r2SCAN ΔSCF on r2SCAN+rVV10 geometries run on clean Cu(100) surface, surface Cu atom (bonded to 8 Cu, and to Cl of the adsorbate; 0.1 Å above the adsorbate-free surface's top heavy atom; one of 2 alike) beside intact adsorbed BCl3, adsorbate coverage of 0.99 per nm² (remark: its lab check passed, but had no case like this) finished: Cu 2p3/2 core-level binding energy relative to EF (calibrated against one experimental peak) = 932.52 eV, Cu 2p3/2 core-level shift with respect to the substrate line = -0.28 eV, initial-state term of ΔEB(Cu 2p3/2) relative to the substrate line = -0.60 eV, final-state relaxation term in BE(Cu 2p3/2) − BE(substrate Cu 2p3/2) = 0.32 eV